Computed values

LaPt3Be2 [P6/mmm]; PBEsol; volume: 15.3 Å³/atom
olivine-type calcium thiosilicate; HSE06; volume: 24.9 Å³/atom